[r2SCAN+rVV10] single Co adatom on 1.5% biaxially tensile-strained Cu(111) (remark: this method missed its lab check on metal adatoms): E_ads (vs. isolated atom, negative = bound) = -3.147 eV
[r2SCAN+rVV10] isolated Cu atom on Ru(0001) precovered with 1 ML of fcc-site H (remark: this method missed its lab check on metal adatoms): E_ads (vs. isolated atom, negative = bound) = -2.810 eV
[r2SCAN+rVV10] single W adatom on W(110) under 3% biaxial compressive strain (remark: this method missed its lab check on metal adatoms): E_ads (vs. isolated atom, negative = bound) = -6.745 eV